Compound, System, Functional, Remark, Result
"Mo_Zn-doped Zn2SnO4 (P4122) at 12.5% site fraction, 3.1×10²¹ Mo/cm³", "neutral dopants periodically arranged on sites with 6-fold oxygen coordination, undoped lattice constants from r2SCAN, SOC omitted", r²SCAN, not checked against measurements, Fermi energy measured from the bottom of the conduction band in the dopant-free host with as many added electrons and a uniform neutralizing background 1.935 eV
"Al_Mg-doped MgZnO2 (Pmc21) at 6.25% site fraction, 1.3×10²¹ Al/cm³", "non-SOC calculation, ordered alloy host at its undoped r2SCAN lattice constants, periodic neutral impurity array", LAK on r2SCAN geometries, not checked against measurements, Fermi energy measured from the bottom of the conduction band for rigid filling of the undoped host bands with as many electrons 1.084 eV; Fermi-level DOS of the undoped crystal in the rigid-band approximation (RBA) at the same electron density n 2.3e+21 per eV per cm³
BAs (F-43m) with Sn on 1.56% of the B sites (5.7×10²⁰ cm⁻³), "periodic array of neutral dopants, at the undoped r2SCAN lattice, no spin-orbit coupling", LAK on r2SCAN geometries, not checked against measurements, εF − εc 0.159 eV
ZnSe (space group F-43m) doped with 3.4×10²⁰ cm⁻³ In occupying 1.56% of the Zn sublattice, "neutral dopants in a periodic supercell, undoped r2SCAN lattice parameters, without SOC", r²SCAN, not checked against measurements, Fermi energy measured from the bottom of the conduction band for rigid filling of the undoped host bands with as many electrons 0.876 eV; Fermi-level DOS of the undoped crystal in the rigid-band approximation (RBA) at the same electron density n 8.8e+20 per eV per cm³